formula  symmetry  system  functional  remark  result
(Ca, Hf)-codoped w-GaN with Ca on 8.33% and Hf on 8.33% of cation sites  -  (0001) epitaxial film, +2% biaxial strain, alloy modeled by one Ga40Ca4Hf4N48 SQS, polarization reversal of 48 formula units along the lowest path found without constraints  DFT-r2SCAN  not checked against measurements  ferroelectric switching barrier 79.2 meV per formula unit
bare tetragonal SrTiO3(001), TiO2-ended  -  ordered monolayer of the amine C12H27N (R-NH2 → RNH2*, R = dodecyl), surface density 3.3 molecules per nm², 1 in each cell  r²SCAN+rVV10 on rev-vdW-DF2 geometries  not checked against measurements  average reaction energy per adsorbate (uncoated surface and gas as reference, negative = favourable) -2.20 eV
surface reaction SiH3Cl* → SiH3* + Cl* on silicon-terminated tetragonal WSi2(112) precovered with 9.6 CO/nm²  -  slab cell with a surface area of 1.24 nm²  rev-vdW-DF2  this method missed its lab check on clean surfaces' barriers; the surface itself rearranges; the layer rearranges into a lower form than its reference; an adsorbed state may be short-lived; the layer has a lower arrangement that the search missed; counts from the reactant's rearranged layer; the top may be too high, as its layer is in a higher form than the reactant's; the search may have missed a lower arrangement of the layer; may include a further rebuilding of the surface; the layer is metastable  activation energy from the adsorbed reactant 1.41 eV
α-cristobalite SiO2(101) at a single-silanol coverage of 4.9 groups/nm²  -  etch step (*O)SnF3 + H2O(g) → *OH + SnF3(OH)(g) (H2O breaking the last Sn-O back bond; once the site has reacted with 2 HF; Sn in place of the reacting Si atom; the site also has a dative bond to *OH), A_cell = 1.63 nm²  rev-vdW-DF2//r²SCAN+rVV10  r2SCAN+rVV10 missed its lab check on barriers; a higher saddle may lie on the way; other bonds change too; the saddle may be that of another motion  activation energy E_a with respect to the adsorbed reactant state 0.81 eV; TS energy relative to isolated reactants -0.17 eV; reverse barrier from an intermediate 0.53 eV
the reaction Al(EtCp)I2* → Al(EtCp)I* + I* on Al-terminated Ni2Al3(10-11)  -  -  harmonic transition-state theory on r²SCAN+rVV10//rev-vdW-DF2  the same calculation in rev-vdW-DF2 missed its lab check on barriers; an adsorbate's ring lies on the surface, and has nearly left its metal  log10 k_fwd (s⁻¹) at 200 °C 11.7; log10 k_fwd (s⁻¹) at 300 °C 11.8; log10 k_fwd (s⁻¹) at 400 °C 11.9
divanadium nitride  #162  silicon diffusion via vacancies, on the V sublattice, in a pair with one V vacancy  PBEsol on r²SCAN geometries  not checked against measurements; activation energies built on it missed their lab check  energy barrier for migration parallel to [001] 2.60 eV; upper bound on the 3D migration barrier 2.89 eV; highest transition-state energy among the impurity hops, referenced to the ground-state impurity–vacancy complex 2.49 eV
HCOOH* dissociation into HCO* and OH* on I-precovered Mo(110) (5.3 I/nm²)  -  slab cell with a surface area of 1.12 nm²  rev-vdW-DF2  not checked against measurements; the layer rearranges into a higher form than its reference, and a lower one may exist  reaction energy at infinite separation of the adsorbed species -1.24 eV
hydroxylated α-Al2O3(0001), with 15.3 bridging OH per nm²  -  band of the antisymmetric Si-C stretch of CH3 bonded to Si (mixed with the Al-O stretch of OH bonded to two Al; rock of CH3 bonded to Si; 2 modes per cell) at the reacting site before the step O-SiMe3* + TiCl4 → O-TiCl3* + SiMe3Cl (earlier: SiMe3(NMe2) binds at O-H and loses NMe2 as HNMe2), 1.4 nm² cell  r²SCAN+rVV10  not checked against measurements  integrated IR absorption intensity per cell, polarised along the surface normal 13 km/mol
the reaction Ir(CH2CHCHCH2)(Cp)* → Ir(CH2CHCHCH2)* + (Cp)* on Ir(211) precovered with 5.5 H per nm²  -  1.82 nm² cell  harmonic transition-state theory on optB88-vdW//rev-vdW-DF2  the same calculation in rev-vdW-DF2 missed its lab check on clean surfaces' barriers; the barrier may be far too high, as the path may not begin at the reactant's lowest pose; DFT didn't follow the whole path; may be too fast, as any rise to the separated fragments isn't counted  log10 k_fwd (s⁻¹) at 200 °C -3.2; log10 k_fwd (s⁻¹) at 300 °C -0.5; log10 k_fwd (s⁻¹) at 400 °C 1.4; log10(reaction probability per collision from the gas) at 300 °C, site blocking by the layer ignored 0.0
C-for-O substitution with H introduced near the bixbyite In2O3(001)/amorphous Al2O3 heterointerface  -  2.5 Å away from interface 1, within the bixbyite In2O3  DFT-HSE06  one site in one model; a metastable level; the passivant doesn't stay bonded at the defect; includes a wider rearrangement of the stack; its depth differs with its charge; this method missed its lab check  ε(+4/+3) relative to the valence band maximum of bixbyite In2O3 1.18 eV
diffusion of the pair of substitutional Si and a vacancy on Cu sites along the (112)[1-10] symmetric tilt grain boundary in θ-CuAl2  -  -  DFT-r2SCAN  not checked against measurements; a path might leave an antisite behind; a lower path may exist  barrier height for diffusive migration along [1-10] 2.07 eV; barrier height for diffusive migration along [11-1] 1.94 eV; excess migration barrier over bulk for the easiest direction 0.87 eV; migration barrier in the easiest direction minus the bulk's, plus the segregation energy 0.44 eV
glassy GeSe2  -  reaction Ge-Se + NH3 → Ge-NH2 + H-Se of one molecule with one Ge-Se bond, representative scissile bond of 2.4 Å, attacked Ge center 4-fold coordinated by Se, departing Se 2-fold by Ge with a bond angle of 101°  r²SCAN+rVV10  a learned potential made the glass  calculated gamma-point energy gap of the simulation cell before exposure to the molecule 1.04 eV; calculated band gap E_g of the simulation cell (Γ point, pre-reactive complex) 0.93 eV; calculated E_g(Γ) of the product cell 1.05 eV
water-induced rupture of the Ge–Ge bond in the model germanium cluster GeH(GeH3)2-GeH3 with the aid of H3PO4 in aqueous medium  -  with 3 extra water molecules treated explicitly, 1 mol L⁻¹ etchant, direct pathway involving no adduct  LC-ωPBE-D3(BJ)/SMD//B3LYP-D4  this method missed its lab check; rough, as its top isn't a saddle; ωB97M-V's barriers for Ge and SiGe are far above those from measured etch rates  activation free energy at 25 °C (largest rise from the reactants or any earlier minimum) 197.9 kJ/mol; log10(k_Eyring/s⁻¹) per bond at 25 °C with 1 mol/L etchant -21.9
hydroxylated monoclinic ZrO2 (001) facet with 7.5 μ-OH groups per nm²  -  N atom (in C4H13HfN2O; bonded to 2 C and Hf; one of 2 alike) of the adsorbed product of the step O-Hf(NMe2)3* + H2O → O-Hf(NMe2)2(OH)* + HNMe2 (earlier: Hf(NMe2)4 binds at O-H and loses NMe2 as HNMe2), θ = 0.93 nm⁻²  r²SCAN ΔSCF on r²SCAN+rVV10 geometries  not checked against measurements; the product may have lower forms  core-level shift (CLS) of N 1s referenced to the N atom with 2 C and one Hf as nearest neighbors in an isolated Hf(NMe2)4 molecule -0.62 eV; N 1s core-level shift in the initial-state approximation, referenced to N bonded to 2 C and Hf in gas-phase Hf[N(CH3)2]4 0.24 eV; N 1s binding-energy shift due to final-state effects, relative to nitrogen bonded to 2 C and Hf in gaseous tetrakis(dimethylamido)hafnium -0.86 eV
Mg-doped polar orthorhombic (Pca2_1) HfO2 with Mg on 3.12% of cation sites, compensating vacancies on 1.56% and uncompensated vacancies on 1.56% of the O sites  -  0 GPa, Hf31MgO62 quasirandom supercell, single configuration, single domain, 1-axis on the long axis, 3-axis on the polarization vector as defined from cubic fluorite  DFT-PBEsol  not checked against measurements  elastic modulus C11 370 GPa; elastic modulus C22 377 GPa; elastic modulus C33 375 GPa; elastic modulus C23 127 GPa; elastic modulus C13 115 GPa; elastic modulus C12 146 GPa
Lu-doped tetragonal (P42/nmc) HfO2 with Lu on 6.25% of cation sites and compensating vacancies on 1.56% of O sites  -  in-plane lattice fixed to the polar phase's (111) plane at +2% biaxial strain, most stable orientation of this phase, one Hf30Lu2O63 special quasirandom structure  HSE06 on r²SCAN+rVV10 geometries  not checked against measurements; the tetragonal cell is distorted, and is tetragonal only on average  highest occupied level relative to that of the polar Pca2_1 film, aligned at the anions -0.05 eV; conduction band edge relative to that of the polar Pca21 film, with levels aligned at the anions 0.81 eV
H-terminated Ge(111) (one H per surface Ge atom)  -  etch step (*Ge)SiH(OH)2 → *GeH + Si(OH)2(g) (Si(OH)2 leaving), A_cell = 1.25 nm²  r²SCAN+rVV10  -  interatomic distance between the newly bonded Ge and H atoms in the product 1.54 angstrom
Pt  Fm-3m  He migration by the interstitial mechanism  r²SCAN+rVV10 + harmonic transition-state theory on rescaled r²SCAN geometries and vibrations  not checked against measurements; run without spin, though r2SCAN would give the crystal moments; in at least one functional the barrier is too small to resolve; rough, as the barrier is comparable to kT; most of the impurity would be trapped at vacancies, so a measured diffusivity would be lower  log₁₀ D (D in m²/s) at 100 °C -6.9; log₁₀ D (D in m²/s) at 400 °C -6.9; log₁₀ D (D in m²/s) at 800 °C -6.9; Arrhenius activation energy E_a of diffusion at 400 °C 0.01 eV; log₁₀ of the diffusivity prefactor in m²/s at 400 °C -6.9
FeF3(01-12), fivefold site  -  reaction Fe* + 3 F* + 3 CH4(g) → Fe vacancy + Fe(CH3)3(g) + 3 HF(g) at a top Fe atom (originally bonded to 5 F), 1.33 nm² slab cell  HSE06-D3(BJ)//r²SCAN+rVV10  r2SCAN+rVV10 missed its lab check on which materials etch; its electronic state is in doubt  total reaction energy per atom removed 8.79 eV
baddeleyite-type hafnium oxide  -  Nb_Hf–V_O center, charge 0, spin 1/2, on the O site with 4 Hf at a mean 2.20 Å, about C1 symmetry, nucleus: Hf with 7 O at 2.04 to 2.26 Å, 3.32 Å from the atom with the most spin  r²SCAN on HSE06 geometries  -  net spin within the atom's Voronoi cell 0.002 electrons
the reaction Cu(P(CH3)3)(Cp)* + H* → Cu(P(CH3)3)* + CpH* on Cu(111)  -  -  rev-vdW-DF2  this method missed its lab check; only an estimate, as no saddle converged  E_a relative to separately adsorbed reactants 0.69 eV
InAl3As4  P-43m  Zr on In's site, an ordered alloy  DFT-HSE06  less sure for a partly filled d or f shell; this method missed its lab check  (+1/0) level relative to the valence band maximum 1.39 eV; (+1/0) level's depth below the conduction band minimum 0.76 eV
wurtzite aluminum nitride  -  Ge_Al–Si_Al center, charge -1, spin 1/2, about Cs symmetry, nucleus: N with 4 Al at 1.87 to 1.91 Å, 3.39 Å from the atom with the most spin, mean of 2 alike  DFT-HSE06  this charge is never the stable one  a_iso(¹⁴N) 10.1 MHz; ¹⁴N anisotropic hyperfine constant b (A∥ = a + 2b) 1.05 MHz; C_Q(¹⁴N) -0.14 MHz; asymmetry parameter of the electric-field-gradient (EFG) tensor 0.55; net spin within the atom's Voronoi cell 0.033 electrons; N_s↑ − N_s↓ in the atom's PAW sphere 0.003 electrons
reaction Ru(CO)4* → Ru(CO)3* + CO* on Ru/Si-terminated CsCl-type RuSi(110) precovered with 6.2 CH3 per nm²  -  slab cell with a surface area of 0.97 nm²  RPBE//rev-vdW-DF2  the surface itself rearranges; an adsorbed state may be short-lived; the layer rearranges into a higher form than its reference, and a lower one may exist; no saddle, as the path falls straight to the products; the top lies below the separated reactants or products  E_max(proposed path) − E(adsorbed reactant) -0.21 eV
In-Ga-Zn oxide (amorphous, 2:3:1 metal atomic ratio)  -  Ga atom (neighbours O at 1.80, 1.87, 1.87 and 1.91 Å; nearest metal Ga at 3.13 Å), pristine, quenched model 4  r²SCAN ΔSCF  not checked against measurements; a learned potential made the glass  ΔE_B(Ga 2p) with respect to the pristine-film Ga average 0.38 eV
elementary step Ni(CH2CHCH2)2* → Ni(CH2CHCH2)(CH2CHCH)* + H* on NiSi(111) (Ni/Si termination, CH3 precoverage 5.2 nm⁻²)  -  slab cell with a surface area of 1.16 nm²  RPBE//rev-vdW-DF2  the surface itself rearranges; the layer rearranges into a higher form than its reference, and a lower one may exist; it binds differently on the clean surface  transition-state energy relative to that on the clean surface, both referenced to the gas phase 4.00 eV
A-lanthanum oxide  -  N_O–Zr_La center, charge +3, spin 1/2, on the O site with 4 La at a mean 2.39 Å, about C1 symmetry, nucleus: La with 7 O at 2.31 to 2.94 Å and 1 N at 2.70 Å, 2.7 Å from the atom with the most spin  r²SCAN on HSE06 geometries  the isotropic part lacks core polarization  ¹³⁹La isotropic hyperfine coupling constant 38.6 MHz; lanthanum-139 axial hyperfine parameter b (with A∥ = a + 2b) 15.0 MHz
In-Ga-Zn oxide (amorphous, 1:2:1 metal atomic ratio)  -  O atom (bonded to 2 Ga and 1 Zn; to 1 In, 2 Ga and 1 Zn without the defect; 2.85 Å from the defect) at interstitial H (charge +1; as a hydroxyl; nearest metals Ga at 2.3 Å, Ga at 2.4 Å, In at 2.8 Å, Ga at 2.9 Å and In at 3.0 Å)  LAK on r²SCAN geometries  such values missed their lab check; a learned potential made the glass; includes a lasting rearrangement of the glass  ¹⁷O quadrupole coupling constant (C_Q) 4.77 MHz
reaction Zr(cyclo[CCHCHCHCH])Cl3* → ZrCl3* + cyclo[CCHCHCHCH]* on Al-terminated D023-ZrAl3(110)  -  -  harmonic transition-state theory on rev-vdW-DF2  this method missed its lab check on barriers  log10 k_fwd (s⁻¹) at 200 °C -1.0; log10 k_fwd (s⁻¹) at 300 °C 1.7; log10 k_fwd (s⁻¹) at 400 °C 3.6; base-10 logarithm of the per-site reverse rate constant in s⁻¹ at 300 °C and unit coverages 8.8
In-Ga-Zn oxide (amorphous, 3:2:1 metal atomic ratio)  -  In atom (bonded to 6 O; 3.29 Å from the defect) at an O vacancy (charge +2; the missing O was bonded to 1 In and 2 Ga; nearest metals Ga at 1.9 Å, Ga at 2.1 Å, In at 2.1 Å, In at 3.3 Å and Ga at 3.5 Å)  DFT-r2SCAN  such values missed their lab check, which had only other elements; a learned potential made the glass; includes a lasting rearrangement of the glass  ¹¹⁵In nuclear quadrupole coupling constant (C_Q) -234 MHz; EFG tensor asymmetry 0.24
amorphous In-Ga-Zn oxide (In:Ga:Zn = 2:1:3)  -  Zn atom (bonded to 5 O at 1.94 to 2.50 Å), defect-free, quenched sample 4  DFT-r2SCAN  such values missed their lab check; a learned potential made the glass; the sign means little, as η is near 1  C_Q (e²qQ/h) of ⁶⁷Zn 17.8 MHz; EFG tensor asymmetry 0.98
amorphous In-Ga-Zn oxide (In:Ga:Zn = 5:1:6)  -  In atom (bonded to 5 O and 1 H; to 6 O without the defect; 2.01 Å from the defect) at an O vacancy holding one H (charge +1; as H on metal; the missing O was bonded to 3 In; nearest metals In at 2.1 Å, In at 2.3 Å, In at 2.5 Å, Zn at 3.4 Å and In at 3.5 Å)  HSE06 on r²SCAN geometries  such values missed their lab check, which had only other elements; a learned potential made the glass  ¹¹⁵In nuclear quadrupole coupling constant (C_Q) -326 MHz